r2SCAN gives Cu4 Si4 Yb3 [Immm] a n(Yb 5d) per atom summed over filled states of 2.3, an occupied Yb 5d band centre relative to E_F of -3.54 eV, a n(Yb 4f) per atom summed over filled states of 13.5, an occupied Yb 4f band centre relative to E_F of -0.85 eV, a n(Cu 3d) per atom summed over filled states of 9.7 and an occupied Cu 3d band centre relative to E_F of -3.34 eV.
r2SCAN+rVV10 gives Ga1 In1 Se3 [C2/m] a n(In 5s) per atom summed over filled states of 1.0, a DOS-weighted average of E − E_VBM over occupied In 5s states of -6.17 eV, a n(In 5p) per atom summed over filled states of 1.5, a n(Ga 4s) per atom summed over filled states of 1.0, a DOS-weighted average of E − E_VBM over occupied Ga 4s states of -7.13 eV and a n(Ga 4p) per atom summed over filled states of 1.7.
r2SCAN predicts that Au1 Si3 Sr1 Y1 [Fmmm] has an ε′(633 nm) of 13 and an imaginary part of the dielectric constant at a wavelength of 633 nm of 17.
r2SCAN gives Ga1 Ir1 La2 Ni1 [P4/nmm] an ε_2^inter(3 eV) of 14 and an ε_2^inter(5 eV) of 6.7.
r2SCAN predicts that Ba2CaLa [P4mm] has a saturation magnetic polarisation J_s of 0.046 T and a spin polarisation at the Fermi level of 0.0 %.
r2SCAN+U+rVV10 gives Br6 In1 K1 Mn2 [C2/c] a main component V_zz of the EFG tensor at K of -0.71 ×10²¹ V/m², an EFG asymmetry parameter η at the K site of 0.41, a K quadrupolar coupling constant C_Q (absolute value) of 1.04 MHz, a highest-frequency K NQR line of 0.535 MHz, a main component V_zz of the EFG tensor at Mn of 4.00 ×10²¹ V/m² and an EFG asymmetry parameter η at the Mn site of 0.65.
r2SCAN predicts that Ba4 Mg5 Sr1 [P4/mmm] has an ε_2^inter(0.5 eV) of 53, an ε_2^inter(0.75 eV) of 36, an ε_2^inter(1 eV) of 15, an ε_2^inter(1.25 eV) of 9.3, an ε_2^inter(1.5 eV) of 9.2 and an ε_2^inter(2 eV) of 13.
r2SCAN predicts that Au3 Cr2 Pd4 [C2/m] has a shortest Cr–Pd distance of 2.77 angstrom and a shortest Pd–Au distance of 2.77 angstrom.
HSE06 gives BaCeAlS4 [P21/m] a calculated energy band gap of 2.61 eV.
r2SCAN predicts that Ga3 La1 Ru1 [Pm-3m] has an ε′(633 nm) of 9.0 and an imaginary part of the dielectric constant at a wavelength of 633 nm of 14.
r2SCAN predicts that F12 Na1 Sc4 [I4/mmm] has a Sc quadrupolar coupling constant C_Q (absolute value) of 7.32 MHz and a highest-frequency Sc NQR line of 1.57 MHz.
r2SCAN+U predicts that O5 Sb2 V1 [Pnma] has an average Bader volume of V of 7.9 Å³, an average Bader volume of Sb of 20.4 Å³ and an average Bader volume of O of 14.4 Å³.